Ti in P6$_3$/mmc, no. 194, zinc on a titanium site at an I2-type (0001) stacking fault | r2SCAN meta-GGA (remark: this method probably overstates the magnetism) | distance from Zn to its nearest atom (on the site nearest the fault plane): 2.882 Å | distance from Zn to its nearest atom (far from the fault): 2.844 Å | relaxation volume (far from the fault): -4.0 Å³